{"compound": "tin sulfide SnS", "system": "ultrathin sheet, uniaxial strain εxx = +0.8%, x ∥ shortest lattice vector", "method": "PBEsol", "lowest zone-center optical phonon frequency (negative if imaginary) [1/cm]": 42.38}